- isolated O$_{2}$ molecule on unsupported graphene with a V$_{6}$ pore (one hexagon removed) terminated by 6 H atoms, one per edge atom, at the top of the permeation barrier: r2SCAN+rVV10 perpendicular distance d of the centre of mass from the sheet's central plane 0.01 Å, lateral distance of the center of mass from the defect center 0.00 Å, acute angle between the molecule's axis and the sheet's normal 19 °, Bader charge of the molecule -0.30 e, shortest contact distance d$_{min}$ from O in the molecule to H in the sheet 1.97 Å, d(O–O) in the molecule 1.269 Å